* trigonal HfTi₂C₂N (P3̄m1): LDA (VWN) density of states within about 0.2 eV of the Fermi level 0.243 states/eV per atom
* L12 Pt3Zn (Pm-3m), +3% uniaxial strain along [001]: DFT (PBE) density of states within about 0.2 eV of the Fermi level 0.900 states/eV per atom, energy relative to the unstrained cell 5.490 meV/atom, uniaxial stress, positive in tension 4.095 GPa
* Sr2TiNbO6 (P4/mmm), +4.5% shear strain between [110] and [001]: TPSS density of states within about 0.2 eV of the Fermi level 0.194 states/eV per atom
* Ba2ZrTe4 (I4/mmm): DFT (PBE) (remark: doubtful) density of states within about 0.2 eV of the Fermi level 0.114 states/eV per atom
* Tl (Fm-3m), +4.5% shear strain between [001] and [110]: DFT (PBE) density of states within about 0.2 eV of the Fermi level 0.533 states/eV per atom, mean Fermi velocity 11.60 10⁵ m/s
* trigonal NbSi₄C₃Ge₂ (P3m1): DFT-LDA density of states within about 0.2 eV of the Fermi level 0.320 states/eV per atom
* MoPtS4 (P-6m2), +1.6% uniaxial strain along [11-20]: DFT (PBE) density of states within about 0.2 eV of the Fermi level 0.526 states/eV per atom
* rhombohedral MnFeOS (R3m): DFT (PBEsol) density of states within about 0.2 eV of the Fermi level 0.871 states/eV per atom, mean Fermi velocity 2.681 10⁵ m/s, spin polarisation near the Fermi level -35.06 %, largest spin moment on one atom 3.685 μB
* rhombohedral ordered EuGa₀.₅Al₁.₅ (R3̄m), biaxially strained by -0.75% in the (0001) plane: DFT (PBE) (remark: doubtful) density of states within about 0.2 eV of the Fermi level 1.109 states/eV per atom, spin polarisation near the Fermi level 62.28 %
* monoclinic ordered PtGe₀.₂₅Si₀.₇₅ (Pm): r2SCAN meta-GGA density of states within about 0.2 eV of the Fermi level 0.223 states/eV per atom
* trigonal Cu₂CdSnO₄ (P3̄m1): DFT (PBEsol) (remark: doubtful) density of states within about 0.2 eV of the Fermi level 0.423 states/eV per atom
* MgRuAs2 (R3m), on the lattice of MgRuP2: r2SCAN+rVV10 density of states within about 0.2 eV of the Fermi level 0.726 states/eV per atom, mean Fermi velocity 3.987 10⁵ m/s